Calculations on Pt3B [Cmcm] (no spin) with r2SCAN+rVV10 yield a calculated VBM–CBM gap of 0.00 eV. Calculations on tetragonal RbPbBiF6 [I4mm, no. 107] with r²SCAN yield a calculated VBM–CBM gap of 3.55 eV. With HSE06, we obtain for NaAlS2 [R-3m] a calculated VBM–CBM gap of 3.56 eV. With HSE06, we obtain for Ti2InN MAX phase a calculated VBM–CBM gap of 0.00 eV. As measured, it has a band gap of 0 eV (Cr2AlC type, a metal, no gap). With r²SCAN, we obtain for orthorhombic magnesium silicon nitride [Pna2_1, no. 33] a calculated VBM–CBM gap of 4.76 eV. Measurements on MgSiN2 (Pna21) find a band gap of 5.6 eV (X-ray emission and absorption). Calculations on AlSbO4 [P21212] with HSE06 yield a calculated VBM–CBM gap of 4.03 eV. Calculations on rhombohedral KPbF3 [R3c, no. 161] with HSE06 yield a calculated VBM–CBM gap of 5.33 eV. With r²SCAN, we obtain for tetragonal Rb2CF6 [I-42m, no. 121] a calculated VBM–CBM gap of 5.64 eV.